{"formula": "the transition state of the gas-phase protolysis Ga(CH3)3 + (CH3)3CNH2 → Ga((CH3)3CNH)(CH3)2 + CH4", "case": "singlet path", "xc": "ωB97X-D3(BJ)", "absolute frequency of the imaginary mode [cm-1]": 1586, "additional inter-reactant Ga–H bond distance [angstrom]": 1.87, "MBO of the extra Ga–H bond between the two reactants": 0.15, "net charge of the first reactant fragment from Hirshfeld population analysis [e]": -0.02}
{"formula": "transition state for conversion of TiBr₄ and CH₃SH into Ti(CH₃S)Br₃ and HBr by homogeneous vapor-phase protonolysis", "case": "via the spin-singlet route", "xc": "ωB97X-D3(BJ)", "absolute frequency of the imaginary mode [cm-1]": 282, "net charge of the first reactant fragment from Hirshfeld population analysis [e]": -0.11}
{"formula": "transition state of the gas-phase oxidative addition Rh(C2H4)(acac) + CH3OH → RhH(C2H4)(CH3O)(acac)", "case": "singlet path; acac: acetylacetonate", "xc": "ωB97X-D3(BJ)", "absolute frequency of the imaginary mode [cm-1]": 993, "net charge of the first reactant fragment from Hirshfeld population analysis [e]": 0.19}
{"formula": "transition state for the gas-phase ligand-exchange reaction PtF₆ + In(CH₃)₃ → Pt(CH₃)F₅ + In(CH₃)₂F", "case": "step 2 of 2 on the triplet surface", "xc": "ωB97X-D3(BJ)", "absolute frequency of the imaginary mode [cm-1]": 197, "additional inter-reactant F–In bond distance [angstrom]": 2.11, "MBO of the extra F–In bond between the two reactants": 0.45, "net charge of the first reactant fragment from Hirshfeld population analysis [e]": -0.81, "fragment spin population of reactant 1": 0.21}
{"formula": "transition state of the gas-phase ligand exchange NiCp(NO) + Al(CH3)3 → Ni(CH3)(NO) + Al(CH3)2Cp", "case": "step 1 of 2 along the singlet reaction coordinate", "xc": "ωB97X-D3(BJ)", "remark": "spin-contaminated", "absolute frequency of the imaginary mode [cm-1]": 103, "additional inter-reactant Ni–Al bond distance [angstrom]": 2.75, "MBO of the extra Ni–Al bond between the two reactants": 0.14, "net charge of the first reactant fragment from Hirshfeld population analysis [e]": 0.14, "first-reactant net spin population, absolute value": 0.00}
{"formula": "the transition state of the gas-phase addition MoO2(acac)2 + NH3 → Mo(NH2O)(acac)2(OH)", "case": "singlet path, step 1 of 2; acac: acetylacetonate", "xc": "ωB97X-D3(BJ)", "absolute frequency of the imaginary mode [cm-1]": 732, "additional inter-reactant Mo–N bond distance [angstrom]": 2.99, "MBO of the extra Mo–N bond between the two reactants": 0.15, "additional inter-reactant O–N bond distance [angstrom]": 1.62, "MBO of the extra O–N bond between the two reactants": 0.66, "net charge of the first reactant fragment from Hirshfeld population analysis [e]": -0.45}
{"formula": "the transition state of the gas-phase protolysis SiH(CH3)3 + CH3SH → Si(CH3)3(SCH3) + H2", "case": "singlet path", "xc": "ωB97X-D3(BJ)", "absolute frequency of the imaginary mode [cm-1]": 1091, "additional inter-reactant Si–H bond distance [angstrom]": 1.87, "MBO of the extra Si–H bond between the two reactants": 0.19, "net charge of the first reactant fragment from Hirshfeld population analysis [e]": 0.12}
{"formula": "transition state for the gas-phase ligand-exchange reaction SnCl₂ + BBr₃ → SnBrCl + BBr₂Cl", "case": "step 1 of 2 along the singlet reaction coordinate", "xc": "ωB97X-D3(BJ)", "absolute frequency of the imaginary mode [cm-1]": 144, "net charge of the first reactant fragment from Hirshfeld population analysis [e]": -0.09}
{"formula": "transition state for the gas-phase ligand-exchange reaction NbI₅ + BCl₃ → NbClI₄ + BCl₂I", "case": "step 1 of 2 along the singlet reaction coordinate", "xc": "ωB97X-D3(BJ)", "absolute frequency of the imaginary mode [cm-1]": 99, "net charge of the first reactant fragment from Hirshfeld population analysis [e]": 0.08}
{"formula": "transition state for conversion of WO(CH₃O)F₃ and CH₃OH into WO(CH₃O)₂F₂ and HF by homogeneous vapor-phase protonolysis", "case": "via the spin-singlet route", "xc": "ωB97X-D3(BJ)", "absolute frequency of the imaginary mode [cm-1]": 566, "net charge of the first reactant fragment from Hirshfeld population analysis [e]": -0.11}
{"formula": "transition state for conversion of Hf(CH₃O)₃(OH) and H₂O into Hf(CH₃O)₂(OH)₂ and CH₃OH by homogeneous vapor-phase protonolysis", "case": "via the spin-singlet route", "xc": "ωB97X-D3(BJ)", "absolute frequency of the imaginary mode [cm-1]": 795, "net charge of the first reactant fragment from Hirshfeld population analysis [e]": 0.02}
{"formula": "transition state for the gas-phase ligand-exchange reaction ReF₆ + Al(C₂H₅)₃ → Re(C₂H₅)F₅ + Al(C₂H₅)₂F", "case": "doublet PES", "xc": "ωB97X-D3(BJ)", "absolute frequency of the imaginary mode [cm-1]": 135, "net charge of the first reactant fragment from Hirshfeld population analysis [e]": 0.14, "fragment spin population of reactant 1": 0.97}